crystal; space group; case; theory; ⁶⁹Ga nuclear quadrupole coupling eQV_zz/h [MHz]; Voronoi spin population of the atom [electrons]
wurtzite GaN; P63mc; interstitial Ag, charge +2, spin 1/2, about Cs symmetry, nucleus: Ga with 4 N at 1.94 to 1.96 Å, 2.68 Å from the atom with the most spin; DD-PBE0 on HSE06 geometries; -3.07; -0.003